- bare Mo(110), surface Mo atom (bonded to 10 Mo, and to N of the adsorbate; 0.1 Å above the adsorbate-free surface's top heavy atom) beside intact adsorbed NMe3, coverage 0.89 per nm²: r2SCAN on r2SCAN+rVV10 geometries Bader charge of Mo (ground state) 0.18 e, Bader charge of Mo (with the core hole, counting its charge) -0.26 e
- (0001) face of SiC (4H polytype) bearing one OH per uppermost Si atom, Mo atom (in ClMoO2; bonded to 2 O and Cl, and to 3 O of the surface) of the adsorbed product of the step O-H* + MoO2Cl2 → O-MoO2Cl* + HCl, θ = 1.02 nm⁻²: r2SCAN on r2SCAN+rVV10 geometries (remark: an idealized termination; the product may have lower forms) Bader charge of Mo (ground state) 2.62 e
- amorphous HfO2 with 6.7 OH groups/nm², Mo atom (bonded to 6 F, and to O of the surface) of intact adsorbed MoF6, θ = 0.84 nm⁻²: r2SCAN on r2SCAN+rVV10 geometries (remark: one small patch, and a learned potential made the glass; partly dissociated, with a bond stretched by over 18%; a bond of the surface opens) Bader charge of Mo (ground state) 3.04 e
- 2H-molybdenum(IV) sulfide, hydrogen–hydrogen complex (H_i–H_i), 2H polytype, at the measured lattice, charge 0, atom: Mo with 6 S at 2.38 to 2.41 Å, 4.7 Å from the defect: r2SCAN Bader charge of Mo (ground state) 1.24 e, change in the Bader charge of Mo (from the perfect crystal) 0.00 e
- a-Al2O3 between two Mo(110) contacts (6.2 extra O/nm²), Mo atom (bonded to 2 O at 2.06 to 2.21 Å and 8 Mo at 2.61 to 3.29 Å; in the electrode's outer plane) in a stack: r2SCAN (remark: one small model of the interface; the stack has a lower, rebuilt form) Bader charge of Mo (ground state) 0.48 e
- tetragonal Ta4N3 (#139), diffusion of interstitial molybdenum, alloy with ordered site occupancies: r2SCAN Bader charge of Mo (at the transition state) 0.03 e, magnetic moment of Mo (at the transition state) 0.0 μB, relaxation volume (at the transition state) 25.5 Å³, shortest Mo-N distance (at the transition state) 2.08 Å, shortest Mo-Ta distance (at the transition state) 2.26 Å
- amorphous In2O3 with one added Mo atom, charge state +6, averaged over cells: r2SCAN (remark: a learned potential made the glass; a saddle is unconfirmed) Bader charge of Mo (at the transition state of migration) 2.72 e, net spin moment (at the transition state of migration) 0 μB, distance from Mo to its nearest atom (at the transition state of migration) 1.76 Å, strain energy of the glass (at the transition state of migration) 13.48 eV
- a-SiO2 between two Mo(110) contacts (1.8 extra O/nm²), Mo atom (bonded to 10 Mo at 2.59 to 3.15 Å; in the electrode's outer plane) in a stack: r2SCAN (remark: one small model of the interface; the stack has a lower, rebuilt form) Bader charge of Mo (ground state) 0.07 e
- one Mo atom on free-standing monolayer 1H-WS2 with a vacancy of one W and three of its S neighbours (cut from the upper face), where it lands from above: r2SCAN+rVV10 Bader charge of Mo 0.92 e, Hirshfeld moment of Mo 0.00 μB, net spin moment 0 μB, shortest Mo-S distance 2.38 Å, shortest Mo-W distance 2.62 Å
- Mo atom occupying an Ru site in amorphous Ru80P20, avg. over sites: r2SCAN (remark: a learned potential made the glass) Bader charge of Mo 0.89 e, Bader volume of Mo 12.9 Å³, magnetic moment of Mo 0.0 μB, distance from Mo to its nearest atom 2.50 Å